First-principles data

According to hybrid DFT (HSE06), a film with its surfaces parallel to the (10-10) planes of Nb2CoAl3 (thickness t ≈ 13 Å (ordered-cell indices), Ru substitution at the outermost Al sites) has an electron work function of 4.32 eV.

At the DFT (LDA) level, the (010) surface of TiAl2 (Pmmn) (7.5 Å film) shows an electron work function of 3.77 eV.

At the BLYP level, Lu_{Sc} in L21 ScCu2Ga (sublattice concentration 1/8) (remark: doubtful: it includes the strain energy of another functional's geometry) shows a substitution energy E_sub of 0.27 eV.

According to DFT (r2SCAN), Al_{Hg} in AgHg2TlS4 (I-42m, No. 121) (sublattice concentration 1/8) has a calculated occupied-unoccupied gap of 0.000 eV.

At the hybrid DFT (HSE06) level, UCuGa (P63/mmc, No. 194) shows a net spin moment of 1.01 μB/atom.

At the r2SCAN+rVV10 level, K4Sc2In2PO7 (Cm) (close pair) shows a pair binding energy (negative = bound) of -1.978 eV.

According to hybrid DFT (HSE06), LaCu2F6(110) surface (C2/m, No. 12) (3.7 Å thick) has an E_vac − E_CBM of 4.28 eV.

According to TASK, the (110) surface of HfTa3Si2 (Fmm2) (8.8 Å film) has an electron work function of 3.47 eV.

According to PBEsol+D3(BJ), a sheet of SiP (R3m) (2 layers) has an ionization potential of 5.14 eV.

According to DFT-PBEsol, Zn_{Ga} (next to 4 As) in Ga2Al4As5Sb (R3, No. 146) (sublattice concentration 1/8) has a calculated largest E_g near the Fermi energy of 0.717 eV and a calculated occupied-unoccupied gap of 0.000 eV.

According to DFT (LDA), a free-standing 2D crystal of Bi4Sb2SeTe8 has an ionization potential of 5.36 eV.

At the DFT (r2SCAN) level, V substituting for Al in AlSb (F-43m) (1 in 16) shows a total spin magnetic moment of the cell of 2 μ_B and a largest atomic spin magnetic moment of 2.184 μ_B.